First-principles data

Calculations on MgNiF6 (space group R-3) with a fit to the RPA's screening (on r2SCAN's bands) yield an inverse range of the screening of 1.37 Å⁻¹.
With a fit to the RPA's screening (on r2SCAN's bands), we obtain for triclinic bismuth orthoniobate an inverse range of the screening of 1.35 Å⁻¹.
With a fit to the RPA's screening (on r2SCAN's bands), we obtain for HgCd3Te4 (space group P-43m) an inverse range of the screening of 1.12 Å⁻¹.
Calculations on triclinic Bi3VO7 (space group P-1) with a fit to the RPA's screening (on r2SCAN's bands) yield an inverse range of the screening of 1.30 Å⁻¹.
Calculations on rhombohedral Sn3WO6 (space group R-3) with a fit to the RPA's screening (on r2SCAN's bands) yield an inverse range of the screening of 1.28 Å⁻¹.
With a fit to the RPA's screening (on r2SCAN's bands), we obtain for monoclinic AgC2O2 (space group P2_1/c) an inverse range of the screening of 1.38 Å⁻¹.
With a fit to the RPA's screening (on r2SCAN's bands), we obtain for tetragonal MgHgSi2P4 (space group I-4) an inverse range of the screening of 1.23 Å⁻¹.
With a fit to the RPA's screening (on r2SCAN's bands), we obtain for orthorhombic stannous tungstate (SnWO4) (space group Pna2_1) an inverse range of the screening of 1.32 Å⁻¹.